DFT results

Calculations on Ba2ZrSe2S2 [I4/mmm] with HSE06 yield a calculated Eg (direct) of 1.15 eV and a calculated Eg (with SOC) of 1.06 eV.